Calculated properties

Ca2TiTaO6 in C2/m / r2SCAN+U / volume per atom 12.0 Å³ per atom
Ag5Mg3F12 in P-62m, hexagonal / r²SCAN / volume per atom 12.8 Å³ per atom
Ra2TaMoO6 in Fm-3m / r2SCAN+U / volume per atom 14.4 Å³ per atom
K2NaSnCl5 in Cmc21 / r2SCAN+rVV10 / volume per atom 28.3 Å³ per atom
La2YBi3 in I4/mmm, tetragonal / r2SCAN+rVV10 / volume per atom 34.7 Å³ per atom
NbFeGe in Amm2 / r²SCAN / volume per atom 14.7 Å³ per atom
Sr2CaZn4Ga3 in P-4m2, tetragonal / r²SCAN / volume per atom 22.5 Å³ per atom
Y2MgRuC in P4/mmm, tetragonal / r²SCAN / volume per atom 19.9 Å³ per atom
LaAgSn in P-6m2 / r²SCAN / volume per atom 26.8 Å³ per atom
TaNb2Se4S2 in Cm, monoclinic / r2SCAN+rVV10 / volume per atom 21.5 Å³ per atom
Yb2Mn2O7 in Fd-3m, cubic / r2SCAN+U / volume per atom 10.8 Å³ per atom
Pd9Bi2Sb in P4/mmm, tetragonal / r²SCAN / volume per atom 16.9 Å³ per atom
LuAg2 in I4/mmm / r²SCAN / volume per atom 20.1 Å³ per atom
Sr5Ge4 in C2/m, monoclinic / r²SCAN / volume per atom 30.4 Å³ per atom
KScTe2O8 in C2/c, monoclinic / r²SCAN / volume per atom 12.3 Å³ per atom
Y2Ag in Cmcm / r²SCAN / volume per atom 26.8 Å³ per atom
YPd2Ga in P6_3/mmc, hexagonal / r²SCAN / volume per atom 18.6 Å³ per atom
Rb2BiPuO6 in Fm-3m, cubic / r²SCAN / volume per atom 16.4 Å³ per atom
Rh2HfGa in Fm-3m, cubic / r²SCAN / volume per atom 15.3 Å³ per atom
BaSi6N8 in Imm2 / r²SCAN / volume per atom 12.0 Å³ per atom
RbK2LaF6 in R3 / r²SCAN / volume per atom 21.6 Å³ per atom
Hf2MnAl3 in P6_3/mmc, hexagonal / r²SCAN / volume per atom 16.9 Å³ per atom
BaAcPuO6 in P-31c, trigonal / r²SCAN / volume per atom 18.5 Å³ per atom
NiIn4 in Im-3m, cubic / r²SCAN / volume per atom 22.8 Å³ per atom